Simulation summary

the reaction PH2* → PH* + H* on Al/Cu-terminated η2-CuAl(001) (axes b < c < a) by rev-vdW-DF2 -> d(P–H) at the transition state for the bond being cleaved 1.83 Å, magnitude of the imaginary frequency at the transition state in the rigid-slab approximation 908 1/cm, q_ads(TS), net Bader charge -1.30 e, ΔE_ZPE‡ for the forward reaction -0.15 eV